First-principles data

With DFT-PBEsol, we obtain for the point defect Ga_Al in AlAs (aluminum arsenide) (neutral) a d_Ga–As (4 nearest As) of 2.46 Å and a Ga–As bond-stretching stiffness for each of the 4 As atoms closest to Ga of 5.4 eV/Å². With DFT-PBEsol, we obtain for the point defect Ga_B in cubic boron arsenide (F4̄3m, #216) (neutral) a d_Ga–As (4 nearest As) of 2.29 Å and a Ga–As bond-stretching stiffness for each of the 4 As atoms closest to Ga of 11.7 eV/Å².